Calculated properties

Calculations on the Ba-C pair (Ba_Hf–C_O) in monoclinic hafnium dioxide (charge +1, spin 1/2, on the O site with 3 Hf at a mean 2.08 Å, about C1 symmetry, nucleus: Ba with 8 O at 2.37 to 3.33 Å, part of the defect, 3.08 Å from the atom with the most spin) with hybrid DFT (HSE06) (remark: this charge is never the stable one; the isotropic part lacks core polarization) yield an isotropic ¹³⁷Ba hyperfine coupling a of 11.9 MHz and an anisotropic ¹³⁷Ba hyperfine parameter b (A∥ = a + 2b) of 5.91 MHz.